First-principles data

| crystal | case | theory | remark | relaxed depth of the Cl that stays (below the host's highest atom, negative above it) [Å] | number of the slab's bonds left broken (between the atoms that remain, after relaxing) |
|---|---|---|---|---|---|
| clean Si(100) (p(2×2), buckled dimers) | one impact of a neutral 5 eV Cl atom, incident along the normal, on a line that passes 1.79 Å from Si at the top and 0.84 Å from Si 1.4 Å below the top, slab at 0 K | r2SCAN molecular dynamics | not checked against measurements; one trajectory, not a mean | -1.6 | 0.00 |